Formula  Space group  Case  Theory  Remark  Result
ReTiSe4 (rhenium titanium selenide)  Cmmm  -  DFT-r2SCAN  -  density of states within about 0.2 eV of the Fermi level 0.793 states/eV per atom
UNiGa5  P4/mmm  -  DFT-r2SCAN  not the ground state  density of states within about 0.2 eV of the Fermi level 0.554 states/eV per atom; spin polarisation near the Fermi level 20.04 %
Zn4BiSe2Cl  I4/mmm  -  PBEsol+D3  -  density of states within about 0.2 eV of the Fermi level 0.347 states/eV per atom
Mg6MnAs2 (magnesium manganese arsenide)  P-62m  [0001] axis strained uniaxially by +0.75%  TM  -  density of states within about 0.2 eV of the Fermi level 0.526 states/eV per atom; spin polarisation near the Fermi level -56.12 %; largest spin moment on one atom 3.614 μB; energy relative to the unstrained cell 0.244 meV/atom; uniaxial stress, positive in tension 0.405 GPa
TaIr8  I4/mmm  -  DFT (LDA)  -  density of states within about 0.2 eV of the Fermi level 0.881 states/eV per atom
intermetallic Hf2V3Rh  R-3m  (0001) plane strained biaxially by -0.5%  OFR2  -  density of states within about 0.2 eV of the Fermi level 0.629 states/eV per atom
intermetallic VMo2  I4/mmm  -  DFT-PBEsol  -  density of states within about 0.2 eV of the Fermi level 0.521 states/eV per atom; mean Fermi velocity 6.950 10⁵ m/s
B2 MgLa  Pm-3m  -  MS-B86bl  -  density of states within about 0.2 eV of the Fermi level 1.012 states/eV per atom; mean Fermi velocity 3.518 10⁵ m/s
SnSbSe2  P21/m  (001) plane strained biaxially by -0.5%  DFT-r2SCAN  -  density of states within about 0.2 eV of the Fermi level 0.182 states/eV per atom; energy relative to the unstrained cell 0.276 meV/atom; mean in-plane stress, positive in tension -0.286 GPa
orthorhombic NiGe  Pnma  -1% biaxial strain in the (001) plane  DFT (LDA)  -  density of states within about 0.2 eV of the Fermi level 0.312 states/eV per atom
intermetallic Sc4RuCu2Zn  R-3m  using the Sc4RuPd2Zn cell parameters  r2SCAN+rVV10  -  density of states within about 0.2 eV of the Fermi level 0.636 states/eV per atom
HfNbO4 (hafnium niobium oxide)  I-4m2  -  DFT-r2SCAN  -  density of states within about 0.2 eV of the Fermi level 0.841 states/eV per atom
intermetallic Nb2Mo5  C2/m  -  DFT-HSE06  -  density of states within about 0.2 eV of the Fermi level 0.413 states/eV per atom
intermetallic Cr5Ir  P4/mmm  (001) plane strained biaxially by -3%  DFT-PBEsol  -  density of states within about 0.2 eV of the Fermi level 1.091 states/eV per atom; largest spin moment on one atom 0.000 μB; energy relative to the unstrained cell 28.32 meV/atom; mean in-plane stress, positive in tension -11.99 GPa
BaPd2Si2  P4/nmm  -  r2SCAN+SOC  -  density of states within about 0.2 eV of the Fermi level 0.509 states/eV per atom
intermetallic Au2AgCu2Zn2  C2/m  -  DFT-r2SCAN  -  density of states within about 0.2 eV of the Fermi level 0.272 states/eV per atom
Sc2Nb2Fe2SiGe3  Cm  (100) plane strained biaxially by +0.75%  DFT-HSE06  -  density of states within about 0.2 eV of the Fermi level 0.442 states/eV per atom; energy relative to the unstrained cell 1.528 meV/atom; mean in-plane stress, positive in tension 2.093 GPa
TiSe3  Cmcm  -2.4% biaxial strain in the (010) plane  TASK  -  density of states within about 0.2 eV of the Fermi level 0.092 states/eV per atom
Ti4AuAsO2  P-6m2  -  DFT-PBEsol  -  density of states within about 0.2 eV of the Fermi level 0.472 states/eV per atom
LaIrAs (lanthanum iridium arsenide)  I41md  -4.5% strain along the [100] axis, no transverse cell relaxation  DFT-r2SCAN  doubtful: the average over energy may be far from the value at the Fermi level itself, and can even change the other way  density of states within about 0.2 eV of the Fermi level 0.517 states/eV per atom
Gd4SnPTe2  P2/m  -  DFT-HSE06  -  density of states within about 0.2 eV of the Fermi level 0.255 states/eV per atom; spin polarisation near the Fermi level 32.00 %; largest spin moment on one atom 7.053 μB
Zn3SnS4 (zinc tin sulfide)  Pm-3m  -  TASK  -  density of states within about 0.2 eV of the Fermi level 0.139 states/eV per atom
Rb4Al5In  Imm2  +2% biaxial strain in the (001) plane, other dimensions held  DFT-PBEsol  -  density of states within about 0.2 eV of the Fermi level 0.097 states/eV per atom; energy relative to the unstrained cell 4.244 meV/atom; mean in-plane stress, positive in tension 1.020 GPa
W2Nb2C3 (tungsten niobium carbide)  C2/m  -  DFT-r2SCAN  -  density of states within about 0.2 eV of the Fermi level 0.399 states/eV per atom